Calculated properties

At the PBEsol+DMFT level, molybdenum iridium nitride (Mo3IrN) (space group Pm-3m) shows a max. long-lived d moment (PM state) of 0.109 μ_B, a maximum instantaneous local moment of a d shell of 1.758 μ_B and a quasiparticle mass enhancement 1/Z of 1.114. According to GGA-PBEsol, potassium aluminum fluoride (KAlF4) (space group P4/mbm) has a highest Γ-point phonon frequency of the simulation cell of 653.7 cm⁻¹.